Computed values

Zr2LiO2N (#164) by r²SCAN → average volume per atom 11.2 Å^3/atom
Sr6Nb7O21 (R-3) by r²SCAN → average volume per atom 13.3 Å^3/atom
AlZn2Cd2LiS6 (#1) by r²SCAN+rVV10 → average volume per atom 21.3 Å^3/atom
CaSc3O5 (Cmcm) by r²SCAN → average volume per atom 11.8 Å^3/atom
TcP2O6 (#15) by r²SCAN → average volume per atom 12.9 Å^3/atom
Nb2TaN3 (#174) by r²SCAN → average volume per atom 11.4 Å^3/atom
W3CaLi4O12 (#13) by r²SCAN → average volume per atom 11.0 Å^3/atom
AgZnBeAlTe4 (I-4) by r²SCAN+rVV10 → average volume per atom 27.6 Å^3/atom
Pd3BaSi (#74) by r²SCAN → average volume per atom 20.9 Å^3/atom
NaSr4SnSe2S2 (P2/c) by r²SCAN → average volume per atom 29.4 Å^3/atom
ReHf15Mg16B64 (#191) by r²SCAN → average volume per atom 9.8 Å^3/atom
Zr3C (#166) by r²SCAN → average volume per atom 18.9 Å^3/atom
WSc7N9 (#146) by LDA → average volume per atom 11.1 Å^3/atom
GaBiO3 (#148) by vdW-DF3-opt2 → average volume per atom 14.4 Å^3/atom
CaSrBaH2S2 (#107) by r²SCAN → average volume per atom 23.3 Å^3/atom
Sn3HfMg2I14 (#1) by HSE06 → average volume per atom 44.7 Å^3/atom
Sn15In16PtO56 (#166) by r²SCAN → average volume per atom 12.1 Å^3/atom
Mo6RaO12 (#87) by HSE06 → average volume per atom 12.1 Å^3/atom
Ga(OH)2F (P21/c) by vdW-DF3-opt2 → average volume per atom 9.0 Å^3/atom
Co2KP2 (#139) by r²SCAN → average volume per atom 17.5 Å^3/atom
Li2HfCl6 (lithium hafnium chloride) (#162) by HSE06+D3 → average volume per atom 20.6 Å^3/atom
Ga2MgTe4 (#166) by HSE06+D3 → average volume per atom 29.1 Å^3/atom
TaSr3F11 (#14) by r²SCAN+rVV10 → average volume per atom 13.9 Å^3/atom
LiBiO3 (lithium bismuthate) (#161) by r²SCAN → average volume per atom 11.6 Å^3/atom
Bi2Zr (#62) by r²SCAN → average volume per atom 27.0 Å^3/atom
Sc28KAs24Te8 (#164) by r²SCAN+rVV10 → average volume per atom 23.7 Å^3/atom
Ir7Ta (#164), non-spin-polarized by r²SCAN → average volume per atom 14.5 Å^3/atom
NaLa2CoZnB (P4/nmm) by r²SCAN+rVV10 → average volume per atom 23.4 Å^3/atom
Sn5CuAgTe7 (#1) by r²SCAN → average volume per atom 30.1 Å^3/atom
InNb2Sc3B8Sb (#156) by r²SCAN → average volume per atom 12.3 Å^3/atom
Hf3ScP4 (#221) by r²SCAN+rVV10 → average volume per atom 17.8 Å^3/atom
IrP2O6 (#15) by r²SCAN+rVV10 → average volume per atom 12.5 Å^3/atom